Computed values

crystal  space group  case  method  result
HgIn4As4Se  No. 160  (11-20) face, 6.5 Å thin film  AM05  electron affinity 4.23 eV
Au3CuSn4  No. 164  Sn-site Bi (site 1 of 4), substitution level 1/24  DFT-LDA  density of states within about 0.4 eV of the Fermi level 0.364 states/eV per atom